According to MACE-MPA-0 (machine-learned potential), the point defect Zn_Si in Mn₂Ni₃Si (P6₃/mmc) (1 in 6) has a substitution energy E_sub of 1.55 eV. At the MACE-MPA-0 (machine-learned potential) level, the point defect Pt_Co in Ru₃CoRh₂Al₆ (Cmmm) (1 in 4) shows a substitution energy E_sub of -1.29 eV. According to HSE06, the point defect Ni_Pt in MgPtIn₄ (I4/mcm) (1 in 4) (remark: doubtful: it includes the strain energy of another functional's geometry) has a substitution energy E_sub of 1.59 eV. At the r²SCAN+D3(BJ)-ATM level, the point defect Rh_Sn in ilmenite cadmium metastannate (1 in 8) (remark: doubtful: it includes the strain energy of another functional's geometry) shows a substitution energy E_sub of 3.66 eV. According to r²SCAN+D3(BJ)-ATM, the point defect Sn_Ga in a sheet of GaSF (1 in 12) (remark: doubtful: it includes the strain energy of another functional's geometry) has a substitution energy E_sub of 2.03 eV. According to r²SCAN+rVV10, the point defect Ge_Si in Zr₂Si₂TeSe (P4mm) (1 in 8) has a substitution energy E_sub of 0.06 eV. At the r²SCAN level, the point defect Nb_Ta in TaPt₂Se₆ (P3̄m1) (1 in 4) (remark: doubtful: it includes the strain energy of another functional's geometry) shows a substitution energy E_sub of -0.21 eV. According to SevenNet-0+D3(BJ) (machine-learned potential), the point defect Cu_Zn in LiZnCl₃ (Cmc2₁) (1 in 6) has a substitution energy E_sub of 2.18 eV.